r²SCAN + Boltzmann transport with a constant mean free path run on Al5W (P6322), r2SCAN structure (remark: not checked against measurements) finished: Δρ⊥/ρ0 (orbital, averaged over three axes, Bλ = 100 T·nm) = 0.64 %, Δρ⊥/ρ0 (orbital, averaged over three axes, Bλ = 1000 T·nm) = 22 %, longitudinal orbital magnetoresistance Δρ/ρ at Bℓ = 100 T nm, averaged over three axes = 0.16 %, longitudinal orbital magnetoresistance Δρ/ρ at Bℓ = 1000 T nm, averaged over three axes = 6.3 %
r²SCAN + Boltzmann transport with a constant mean free path run on orthorhombic Li4La3Ge4 (Immm), r2SCAN structure, axes a < b < c (remark: not checked against measurements) finished: Δρ⊥/ρ0 (orbital, averaged over three axes, Bλ = 100 T·nm) = 2.9 %, Δρ⊥/ρ0 (orbital, averaged over three axes, Bλ = 1000 T·nm) = 60 %, longitudinal orbital magnetoresistance Δρ/ρ at Bℓ = 100 T nm, averaged over three axes = 1.1 %, longitudinal orbital magnetoresistance Δρ/ρ at Bℓ = 1000 T nm, averaged over three axes = 17 %
PBEsol + Boltzmann transport with a constant mean free path run on Ti6O (P-31m), r2SCAN structure (remark: not checked against measurements) finished: Δρ⊥/ρ0 (orbital, averaged over three axes, Bλ = 100 T·nm) = 1.0 %, Δρ⊥/ρ0 (orbital, averaged over three axes, Bλ = 1000 T·nm) = 25 %, longitudinal orbital magnetoresistance Δρ/ρ at Bℓ = 100 T nm, averaged over three axes = 0.58 %, longitudinal orbital magnetoresistance Δρ/ρ at Bℓ = 1000 T nm, averaged over three axes = 11 %
LAK + Boltzmann transport with a constant mean free path run on orthorhombic YRhB4 (Pbam), r2SCAN structure, axes c < a < b (remark: not checked against measurements) finished: Δρ⊥/ρ0 (orbital, averaged over three axes, Bλ = 100 T·nm) = 1.5 %, Δρ⊥/ρ0 (orbital, averaged over three axes, Bλ = 1000 T·nm) = 61 %, longitudinal orbital magnetoresistance Δρ/ρ at Bℓ = 100 T nm, averaged over three axes = 0.57 %, longitudinal orbital magnetoresistance Δρ/ρ at Bℓ = 1000 T nm, averaged over three axes = 11 %
PBEsol + Boltzmann transport with a constant mean free path run on Lu5Pt3 (P63/mcm), r2SCAN structure (remark: not checked against measurements) finished: Δρ⊥/ρ0 (orbital, averaged over three axes, Bλ = 100 T·nm) = 2.6 %, Δρ⊥/ρ0 (orbital, averaged over three axes, Bλ = 1000 T·nm) = 65 %, longitudinal orbital magnetoresistance Δρ/ρ at Bℓ = 100 T nm, averaged over three axes = 1.2 %, longitudinal orbital magnetoresistance Δρ/ρ at Bℓ = 1000 T nm, averaged over three axes = 25 %
PBEsol + Boltzmann transport with a constant mean free path run on orthorhombic TiRhSi (Pnma), r2SCAN structure, axes b < a < c (remark: not checked against measurements) finished: Δρ⊥/ρ0 (orbital, averaged over three axes, Bλ = 100 T·nm) = 1.3 %, Δρ⊥/ρ0 (orbital, averaged over three axes, Bλ = 1000 T·nm) = 36 %, longitudinal orbital magnetoresistance Δρ/ρ at Bℓ = 100 T nm, averaged over three axes = 0.78 %, longitudinal orbital magnetoresistance Δρ/ρ at Bℓ = 1000 T nm, averaged over three axes = 17 %
r²SCAN+SOC + Boltzmann transport with a constant mean free path run on tetragonal YCuSb2 (P4/nmm), r2SCAN structure (remark: not checked against measurements) finished: Δρ⊥/ρ0 (orbital, averaged over three axes, Bλ = 100 T·nm) = 2.1 %, Δρ⊥/ρ0 (orbital, averaged over three axes, Bλ = 1000 T·nm) = 61 %, longitudinal orbital magnetoresistance Δρ/ρ at Bℓ = 100 T nm, averaged over three axes = 1.3 %, longitudinal orbital magnetoresistance Δρ/ρ at Bℓ = 1000 T nm, averaged over three axes = 28 %
PBEsol + Boltzmann transport with a constant mean free path run on Li2PtH2 (Immm), r2SCAN structure, axes a < b < c (remark: not checked against measurements) finished: Δρ⊥/ρ0 (orbital, averaged over three axes, Bλ = 100 T·nm) = 1.0 %, Δρ⊥/ρ0 (orbital, averaged over three axes, Bλ = 1000 T·nm) = 29 %, longitudinal orbital magnetoresistance Δρ/ρ at Bℓ = 100 T nm, averaged over three axes = 1.0 %, longitudinal orbital magnetoresistance Δρ/ρ at Bℓ = 1000 T nm, averaged over three axes = 25 %
PBEsol + Boltzmann transport with a constant mean free path run on orthorhombic SrNiIn4 (Cmcm), r2SCAN structure, axes a < c < b (remark: not checked against measurements) finished: Δρ⊥/ρ0 (orbital, averaged over three axes, Bλ = 100 T·nm) = 4.0 %, Δρ⊥/ρ0 (orbital, averaged over three axes, Bλ = 1000 T·nm) = 73 %, longitudinal orbital magnetoresistance Δρ/ρ at Bℓ = 100 T nm, averaged over three axes = 1.8 %, longitudinal orbital magnetoresistance Δρ/ρ at Bℓ = 1000 T nm, averaged over three axes = 23 %
r²SCAN + Boltzmann transport with a constant mean free path run on monoclinic La4B2CI5 (C2/m), r2SCAN structure, axes b < c < a (remark: not checked against measurements; without dispersion, so weakly bound layers or chains may lie too far apart) finished: Δρ⊥/ρ0 (orbital, averaged over three axes, Bλ = 100 T·nm) = 1.6 %, Δρ⊥/ρ0 (orbital, averaged over three axes, Bλ = 1000 T·nm) = 140 %, longitudinal orbital magnetoresistance Δρ/ρ at Bℓ = 100 T nm, averaged over three axes = 1.0 %, longitudinal orbital magnetoresistance Δρ/ρ at Bℓ = 1000 T nm, averaged over three axes = 41 %
HSE06 + Boltzmann transport with a constant mean free path run on tetragonal calcium nickel nitride (P42/mmc), r2SCAN structure (remark: not checked against measurements) finished: Δρ⊥/ρ0 (orbital, averaged over three axes, Bλ = 100 T·nm) = 0.76 %, Δρ⊥/ρ0 (orbital, averaged over three axes, Bλ = 1000 T·nm) = 27 %, longitudinal orbital magnetoresistance Δρ/ρ at Bℓ = 100 T nm, averaged over three axes = 0.55 %, longitudinal orbital magnetoresistance Δρ/ρ at Bℓ = 1000 T nm, averaged over three axes = 6.1 %
r²SCAN+SOC + Boltzmann transport with a constant mean free path run on rhombohedral Y2Zn17 (R-3m), r2SCAN structure (remark: not checked against measurements) finished: Δρ⊥/ρ0 (orbital, averaged over three axes, Bλ = 100 T·nm) = 4.4 %, Δρ⊥/ρ0 (orbital, averaged over three axes, Bλ = 1000 T·nm) = 97 %, longitudinal orbital magnetoresistance Δρ/ρ at Bℓ = 100 T nm, averaged over three axes = 2.4 %, longitudinal orbital magnetoresistance Δρ/ρ at Bℓ = 1000 T nm, averaged over three axes = 31 %
r²SCAN+SOC + Boltzmann transport with a constant mean free path run on orthorhombic Cu2SnTe3 (Imm2), r2SCAN structure, axes a < c < b (remark: not checked against measurements; without dispersion, so weakly bound layers or chains may lie too far apart; its Fermi surface is small, so slight doping could change this greatly; it has a gap, or nearly one, in some functional, so may be no metal) finished: Δρ⊥/ρ0 (orbital, averaged over three axes, Bλ = 100 T·nm) = 2.5 %, Δρ⊥/ρ0 (orbital, averaged over three axes, Bλ = 1000 T·nm) = 130 %, longitudinal orbital magnetoresistance Δρ/ρ at Bℓ = 100 T nm, averaged over three axes = 0.47 %, longitudinal orbital magnetoresistance Δρ/ρ at Bℓ = 1000 T nm, averaged over three axes = 6.3 %
HSE06 + Boltzmann transport with a constant mean free path run on BaPtSn3 (I4mm), r2SCAN structure (remark: not checked against measurements) finished: Δρ⊥/ρ0 (orbital, averaged over three axes, Bλ = 100 T·nm) = 2.0 %, Δρ⊥/ρ0 (orbital, averaged over three axes, Bλ = 1000 T·nm) = 50 %, longitudinal orbital magnetoresistance Δρ/ρ at Bℓ = 100 T nm, averaged over three axes = 1.0 %, longitudinal orbital magnetoresistance Δρ/ρ at Bℓ = 1000 T nm, averaged over three axes = 17 %
r²SCAN + Boltzmann transport with a constant mean free path run on tetragonal thallium monotelluride (I4/mcm), r2SCAN structure (remark: not checked against measurements; without dispersion, so weakly bound layers or chains may lie too far apart) finished: Δρ⊥/ρ0 (orbital, averaged over three axes, Bλ = 100 T·nm) = 4.0 %, Δρ⊥/ρ0 (orbital, averaged over three axes, Bλ = 1000 T·nm) = 61 %, longitudinal orbital magnetoresistance Δρ/ρ at Bℓ = 100 T nm, averaged over three axes = 1.9 %, longitudinal orbital magnetoresistance Δρ/ρ at Bℓ = 1000 T nm, averaged over three axes = 15 %
PBEsol + Boltzmann transport with a constant mean free path run on orthorhombic Ti3Rh5 (Pbam), r2SCAN structure, axes c < a < b (remark: not checked against measurements) finished: Δρ⊥/ρ0 (orbital, averaged over three axes, Bλ = 100 T·nm) = 2.2 %, Δρ⊥/ρ0 (orbital, averaged over three axes, Bλ = 1000 T·nm) = 43 %, longitudinal orbital magnetoresistance Δρ/ρ at Bℓ = 100 T nm, averaged over three axes = 0.84 %, longitudinal orbital magnetoresistance Δρ/ρ at Bℓ = 1000 T nm, averaged over three axes = 16 %
LAK + Boltzmann transport with a constant mean free path run on orthorhombic NbIr (Pmma), r2SCAN structure, axes b < c < a (remark: not checked against measurements) finished: Δρ⊥/ρ0 (orbital, averaged over three axes, Bλ = 100 T·nm) = 2.3 %, Δρ⊥/ρ0 (orbital, averaged over three axes, Bλ = 1000 T·nm) = 42 %, longitudinal orbital magnetoresistance Δρ/ρ at Bℓ = 100 T nm, averaged over three axes = 0.62 %, longitudinal orbital magnetoresistance Δρ/ρ at Bℓ = 1000 T nm, averaged over three axes = 9.3 %
r²SCAN + Boltzmann transport with a constant mean free path run on tetragonal Ta5Ge3 (I4/mcm), r2SCAN structure (remark: not checked against measurements) finished: Δρ⊥/ρ0 (orbital, averaged over three axes, Bλ = 100 T·nm) = 4.8 %, Δρ⊥/ρ0 (orbital, averaged over three axes, Bλ = 1000 T·nm) = 81 %, longitudinal orbital magnetoresistance Δρ/ρ at Bℓ = 100 T nm, averaged over three axes = 2.4 %, longitudinal orbital magnetoresistance Δρ/ρ at Bℓ = 1000 T nm, averaged over three axes = 35 %
HSE06 + Boltzmann transport with a constant mean free path run on B2 YCd (Pm-3m), r2SCAN structure (remark: not checked against measurements) finished: Δρ⊥/ρ0 (orbital, averaged over three axes, Bλ = 100 T·nm) = 1.3 %, Δρ⊥/ρ0 (orbital, averaged over three axes, Bλ = 1000 T·nm) = 23 %, longitudinal orbital magnetoresistance Δρ/ρ at Bℓ = 100 T nm, averaged over three axes = 0.24 %, longitudinal orbital magnetoresistance Δρ/ρ at Bℓ = 1000 T nm, averaged over three axes = 4.8 %
r²SCAN + Boltzmann transport with a constant mean free path run on hexagonal YMgTl (P-62m), r2SCAN structure (remark: not checked against measurements) finished: Δρ⊥/ρ0 (orbital, averaged over three axes, Bλ = 100 T·nm) = 2.2 %, Δρ⊥/ρ0 (orbital, averaged over three axes, Bλ = 1000 T·nm) = 110 %, longitudinal orbital magnetoresistance Δρ/ρ at Bℓ = 100 T nm, averaged over three axes = 0.60 %, longitudinal orbital magnetoresistance Δρ/ρ at Bℓ = 1000 T nm, averaged over three axes = 12 %
r²SCAN + Boltzmann transport with a constant mean free path run on tetragonal Ti2Rh (I4/mmm), r2SCAN structure (remark: not checked against measurements) finished: Δρ⊥/ρ0 (orbital, averaged over three axes, Bλ = 100 T·nm) = 0.44 %, Δρ⊥/ρ0 (orbital, averaged over three axes, Bλ = 1000 T·nm) = 19 %, longitudinal orbital magnetoresistance Δρ/ρ at Bℓ = 100 T nm, averaged over three axes = 0.22 %, longitudinal orbital magnetoresistance Δρ/ρ at Bℓ = 1000 T nm, averaged over three axes = 11 %
LAK + Boltzmann transport with a constant mean free path run on half-Heusler MgPdSb (F-43m), r2SCAN structure (remark: not checked against measurements) finished: Δρ⊥/ρ0 (orbital, averaged over three axes, Bλ = 100 T·nm) = 0.68 %, Δρ⊥/ρ0 (orbital, averaged over three axes, Bλ = 1000 T·nm) = 20 %, longitudinal orbital magnetoresistance Δρ/ρ at Bℓ = 100 T nm, averaged over three axes = 0.77 %, longitudinal orbital magnetoresistance Δρ/ρ at Bℓ = 1000 T nm, averaged over three axes = 18 %
r²SCAN+SOC + Boltzmann transport with a constant mean free path run on Ni2Zn3Ge (Fd-3m), r2SCAN structure (remark: not checked against measurements) finished: Δρ⊥/ρ0 (orbital, averaged over three axes, Bλ = 100 T·nm) = 3.7 %, Δρ⊥/ρ0 (orbital, averaged over three axes, Bλ = 1000 T·nm) = 56 %, longitudinal orbital magnetoresistance Δρ/ρ at Bℓ = 100 T nm, averaged over three axes = 2.4 %, longitudinal orbital magnetoresistance Δρ/ρ at Bℓ = 1000 T nm, averaged over three axes = 36 %
HSE06 + Boltzmann transport with a constant mean free path run on gold, r2SCAN structure (remark: not checked against measurements) finished: Δρ⊥/ρ0 (orbital, averaged over three axes, Bλ = 100 T·nm) = 0.041 %, Δρ⊥/ρ0 (orbital, averaged over three axes, Bλ = 1000 T·nm) = 2.5 %, longitudinal orbital magnetoresistance Δρ/ρ at Bℓ = 100 T nm, averaged over three axes = 0.082 %, longitudinal orbital magnetoresistance Δρ/ρ at Bℓ = 1000 T nm, averaged over three axes = 5.1 %